Calculated properties

Ba2BiAlS5 (space group Pnma, No. 62) | r2SCAN+rVV10 | distance to the next valence band 0.00 eV
ordered Cs0.8K0.2I (space group I4/mmm, No. 139) | r2SCAN+rVV10 | distance to the next valence band 0.00 eV
K2CdSbH (space group P21/m) | r2SCAN+rVV10 | distance to the next valence band 0.09 eV
KRhSeS (space group R3m, No. 160) | r²SCAN | distance to the next valence band 0.27 eV